r²SCAN predicts that Cu2Sn3 [P63/mmc] has a nearest neighbours (Cu–Cu) of 2.52 Å and a nearest neighbours (Cu–Sn) of 2.70 Å.
r²SCAN+rVV10 predicts that Rb2CeCu2Se4 [C2/m] has an electron density of states mass of 23 m_e, an effective density of conduction states at 300 K of 2.8e+21 per cm³, a distance to the next conduction band of 0.00 eV, a hole mass of 1.3 m_e, a hole density of states mass of 4.5 m_e and an effective density of valence states at 300 K of 2.4e+20 per cm³.
r²SCAN gives ordered Sr0.5Ca0.5Pt2 [F-43m] a permittivity at 633 nm (ε1) of -7.5 and a permittivity at 633 nm (ε2) of 17.
r²SCAN gives PdP2 [C2/c] a distance to the next valence band of 0.78 eV.
r²SCAN predicts that BiAl(BO3)2 [C2] has a volume of 13.5 Å³/atom.
r²SCAN gives Cr2HfS4 [C2/m] a site moments (Cr) of 3.14 μB and a site moments (Hf) of 0.18 μB.
r²SCAN+rVV10 gives C11H11NO4S [P-1] an energy above hull of 251 meV/atom, a cohesive energy of 4.90 eV/atom and a density of 1.59 g/cm³.
r²SCAN+rVV10 gives Tl2SmErS4 [P2/m] a mean electron mass of 0.98 m_e.
r²SCAN+rVV10 shifted to the HSE06 gap gives KInSe [Cmcm] a refractive index at 589 nm (along a) of 2.69, a refractive index at 589 nm (along b) of 2.70 and a refractive index at 589 nm (along c) of 1.01.
r²SCAN gives Ca3Ag2Ga2 [Pbcm] a resistivity times mean free path along worst axis of 47.3 ×10⁻¹⁶ Ω m².
r²SCAN+U+rVV10 shifted to the HSE06 gap predicts that TlMn2Cl5 [Cmcm] has a refractive index at long wavelengths of 1.92, an electronic permittivity of 3.69, a refractive index at 589 nm of 1.96, a birefringence at long wavelengths of 0.027, a birefringence at 589 nm of 0.030 and a Abbe number of 31.
r²SCAN gives LaYAuSi3 [Fmmm] a volume of 21.2 Å³/atom.
r²SCAN+U gives MgFe4(PO4)4 [P-1] an elastic constant (C44) of 23.7 GPa, an elastic constant (C55) of 31.5 GPa, an elastic constant (C66) of 17.7 GPa, an elastic constant (C14) of 11.2 GPa, an elastic constant (C15) of -9.2 GPa and an elastic constant (C16) of 1.8 GPa.
r²SCAN predicts that MoNi12Ge3 [P4/mmm] has a plasma frequency of 2.37 eV, a rms Fermi velocity of 2.03 ×10⁵ m/s, a resistivity times mean free path of 19.4 ×10⁻¹⁶ Ω m², a lowest plasma frequency of 1.43 eV, a highest plasma frequency of 2.72 eV and a resistivity times mean free path along best axis of 14.7 ×10⁻¹⁶ Ω m².
r²SCAN gives Sc2OsRh [Fm-3m] a reflectance (450 nm) of 39 %, a reflectance (550 nm) of 34 %, a reflectance (633 nm) of 56 % and a reflectance (650 nm) of 59 %.
r²SCAN gives Rh3Zn3Ga [Cmmm] a nearest neighbours (Rh–Ga) of 2.53 Å and a nearest neighbours (Rh–Zn) of 2.54 Å.